Calculated properties

Compound, Space group, Case, Theory, Remark, Result
matlockite (PbFCl), P4/nmm, "(100) surface, 6.1 Å film", PBE+SOC, -, electron affinity 3.52 eV
Bi2O2Se (bismuth oxyselenide), "I4/mmm, No. 139", "point defect Sb_Se, on 1 of 5 sublattice sites", mBJ, doubtful, net spin moment of the cell 1 μB; largest spin moment on one atom 0.241 μB
ordered Sn0.25Si0.75C(11-20), "R3m, No. 160", 8.1 Å thick layer, PBE, -, electron affinity 4.87 eV
Y2AlGaO6, R-3, -, r2SCAN, -, hole mass (harmonic mean over directions) 1.099 m_e
TlInSe2, I4/mcm, "(101) surface, 5.1 Å film", PET-MAD-S 1.6 (machine-learned potential), -, surface energy 0.22 J/m²
AlIn2O6Sc, "R3, No. 146", "point defect Li_i (q = 0), vs. pure elements, 40 atoms/cell", MACE-MPA-0 (machine-learned potential), -, formation energy -0.93 eV
CdCu2O4Sn, "P312, No. 149", "point defect Va_O (q = 0) (4-fold site), vs. pure elements, 24 atoms/cell", r2SCAN, doubtful: it includes the strain energy of another functional's geometry, formation energy 3.61 eV
SiC2 (silicon dicarbide), "P-3m1, No. 164", "(11-20) surface plane, 4.4 Å thick layer", WC, -, ionization potential 4.62 eV
TiSiO4, Cmmm, "(100) surface, 12.5 Å film", LAK, -, electron affinity 6.24 eV
AgPt(11-20), "P-6m2, No. 187", 4.2 Å thick layer, PET-OMat-S (machine-learned potential), -, surface energy 1.43 J/m²
GeZn3(100), "I4/mmm, No. 139", 6.0 Å thick layer, r2SCAN, doubtful, density of states within about 0.2 eV of the Fermi level 0.361 states/eV per atom
Mg2N4SiSn(100), "I-4, No. 82", 11.8 Å thick layer, HSE06@PBE, -, electron affinity 5.27 eV